Computed values

r²SCAN+rVV10 gives NiAs-type titanium monosulfide a titanium quadrupole asymmetry parameter of 0.00 and a ⁴⁹Ti quadrupole coupling constant of 7.35 MHz.
r²SCAN+rVV10 predicts that trigonal Ba₂TiWS₆ (space group P3̄m1) has a titanium quadrupole asymmetry parameter of 0.00 and a ⁴⁹Ti quadrupole coupling constant of 32.12 MHz.